Simulation summary

| Crystal | Symmetry | System | Theory | Result |
|---|---|---|---|---|
| RuV₁₅ | #221 | neutral vanadium vacancy defect (Va(V)) (site 1 of 4), 32-atom cell | r2SCAN | electronic density of states near the Fermi level (within about 0.4 eV) 1.301 states/eV per atom |
| ZrHg₃Se₂Cl₆ | #14 | cadmium at the mercury position (Cd(Hg)) (site 1 of 2), 1 in 6 | rVV10 | theoretical largest energy gap near the Fermi level 2.439 eV; theoretical E_gap (HOMO-LUMO) 2.439 eV |